Computed values

Li2CaMgBr5Cl (space group P1, #1)
functional: HSE06
remark: doubtful: it includes the strain energy of another functional's geometry
mixing enthalpy with respect to R3 Li2CaMgCl6 and R3 Li2CaMgBr6: 0.622 meV per atom